At the PBEsol level, MgZnSe2 (Cm, No. 8) (biaxial ε_∥ = -1.6%, (100) plane) shows a hole effective mass (harmonic mean over directions) of 0.381 m0, an E_strain of 3.374 meV/atom and a mean in-plane stress σ_∥ (positive = tensile) of -1.347 GPa.

At the r2SCAN level, W2Se3Te (P3m1) (+0.5% biaxial strain in the (0001) plane) shows a hole effective mass (harmonic mean over directions) of 0.952 m0.

According to vdW-DF-cx, CsGeClI2 (Pmm2, No. 25) has a hole effective mass (harmonic mean over directions) of 0.099 m0.

At the PBEsol level, Na2TaNbO6 (Pmm2) (at 3 GPa) (remark: doubtful) shows a hole effective mass (harmonic mean over directions) of 1.588 m0.

At the LAK level, In3GaTeSe3 (Cm) shows a hole effective mass (harmonic mean over directions) of 0.243 m0.

At the LAK level, BiMn2VO7 (Cm) (-1% biaxial strain in the (001) plane) (remark: doubtful) shows a hole effective mass (harmonic mean over directions) of 1.188 m0.

At the r2SCAN+D3(BJ) level, SiSe2 (Ibam, No. 72) shows a hole effective mass (harmonic mean over directions) of 1.303 m0.

At the PBE level, Cd3ZnTe2Se2 (Cmm2, No. 35) shows a hole effective mass (harmonic mean over directions) of 0.137 m0.

According to PBEsol, Y2AlGaO6 (R3, No. 146) (remark: doubtful) has a hole effective mass (harmonic mean over directions) of 1.099 m0.

According to PBEsol, a two-dimensional structure of HfO2 has a hole effective mass (harmonic mean over directions) of 1.659 m0.

At the LDA level, SnHf3O8 (P3m1, No. 156) shows a hole effective mass (harmonic mean over directions) of 1.661 m0.

At the PBE+D3(BJ) level, P2S3 (Pnma) (on the lattice of P2Se3) (remark: doubtful) shows a hole effective mass (harmonic mean over directions) of 0.522 m0.

At the GLLB-SC level, GeSi3 (P3m1, No. 156) ((0001)-plane biaxial strain: +2.4%, cell clamped out of plane) shows a hole effective mass (harmonic mean over directions) of 0.203 m0.

At the PBE level, ZrCoAs (F-43m, No. 216) shows a hole effective mass (harmonic mean over directions) of 1.222 m0, a shear modulus (VRH average) of 82.34 GPa, a VRH Young's modulus of 209.3 GPa, a stiffness matrix element C11 of 271.6 GPa and a stiffness matrix element C12 of 92.78 GPa.

According to PBE, Pb2LaTaO6 (Pmm2, No. 25) (external pressure of 1.5 GPa) (remark: doubtful) has a hole effective mass (harmonic mean over directions) of 1.167 m0.

According to r2SCAN, Cs5Sr2Bi3 (I4/mmm, No. 139) (remark: doubtful: the gap is so narrow that the bands may be inverted) has a hole effective mass (harmonic mean over directions) of 0.572 m0.

At the revPBE level, YScGaN3 (Imm2) shows a hole effective mass (harmonic mean over directions) of 0.487 m0.

At the PBE+D4 level, AlInGa4P4As2 (Cm, No. 8) (biaxial ε_∥ = -2%, (100) plane) shows a hole effective mass (harmonic mean over directions) of 0.206 m0.

At the PBE level, Sr2ZrSnO6 (I4/m, No. 87) (remark: doubtful) shows a hole effective mass (harmonic mean over directions) of 2.549 m0.

According to SCAN, MgHgZn2Te4 (P-4m2, No. 115) has a hole effective mass (harmonic mean over directions) of 0.204 m0.

At the revPBE+D3 level, MgCd3Zn3O7 (Cm, No. 8) (-0.8% [001] uniaxial strain) (remark: doubtful) shows a hole effective mass (harmonic mean over directions) of 0.384 m0.

Experiment gives unstrained AgBr (Fm-3m) a hole mass of 1.71 m_e (single crystal, polaron mass; one of two values from band anisotropy, cyclotron resonance). According to AM05, rock-salt AgBr (biaxial ε_∥ = +0.5%, (111) plane) (remark: doubtful) has a hole effective mass (harmonic mean over directions) of 0.536 m0.

At the PBE level, YTaO4 (P21/c, No. 14) (remark: doubtful) shows a hole effective mass (harmonic mean over directions) of 2.208 m0.

In experiments on Cu2S (P21/c), the hole mass is 1.7 m_e (approximate, p-type bulk). At the LDA level, Cu2S (P43212) (+1% uniaxial strain along [110]) (remark: doubtful) shows a hole effective mass (harmonic mean over directions) of 0.994 m0.

At the BLYP level, SrCaTi2O6 (I-42m, No. 121) (biaxial ε_∥ = -1.2%, (001) plane) (remark: doubtful) shows a hole effective mass (harmonic mean over directions) of 1.273 m0.

According to mBJ, Zn7S6Se (Imm2, No. 44) (biaxial ε_∥ = -1%, (001) plane) has a hole effective mass (harmonic mean over directions) of 0.603 m0.

At the r2SCAN+rVV10 level, B2NP (P-6m2, No. 187) (external pressure of 1.5 GPa) shows a hole effective mass (harmonic mean over directions) of 0.114 m0.

According to PBE, ScTlS2 (P63/mmc, No. 194) (biaxial ε_∥ = +1.2%, (10-10) plane) has a hole effective mass (harmonic mean over directions) of 0.354 m0, an E_strain of 2.008 meV/atom and a mean in-plane stress σ_∥ (positive = tensile) of 1.197 GPa.

According to PBE, Ge2N2O (Cmc21) has a hole effective mass (harmonic mean over directions) of 1.538 m0.

According to LDA, clinopyroxene CaMgSi2O6 (remark: doubtful) has a hole effective mass (harmonic mean over directions) of 2.011 m0.

At the SCAN level, BaSrHfZrO6 (P2/m, No. 10) (external pressure of 4 GPa) shows a hole effective mass (harmonic mean over directions) of 1.236 m0.

According to PBEsol, NaLiNb2O6 (R3, No. 146) (biaxial ε_∥ = -3.6%, (0001) plane) (remark: doubtful) has a hole effective mass (harmonic mean over directions) of 2.323 m0.